Calculated properties

ωB97M(2) with measured sublimation enthalpies run on reaction Ru(Me-amd)2(CO)2(g) + 4 H2O(g) → Ru(s) + 4 HCN(g) + 6 CO(g) + 11 H2(g), Me-amd: N,N'-dimethylacetamidinate (remark: the same calculation in ωB97M-V missed its lab check) finished: reaction enthalpy at 298 K = 11.90 eV